DFT results

r2SCAN+rVV10 run on I-42m Cu2ZnGeS4(001) on Fm-3m ScN(100) finished: work of separation = 1.12 J m⁻², closest atomic contact across the interface = 1.94 Å, interface dipole = 1.01 eV